Crystal & Case & Method & TS Bader partial charge on the reacting I atom [e] \\
\hline
Ru(0001) with a terrace I density of 1.0 per nm² & etch step *RuI + *I → RuI2(g) (the Ru is an adatom, and takes I from the terrace), 1.01 nm² surface cell & r²SCAN+rVV10 & -0.25 \\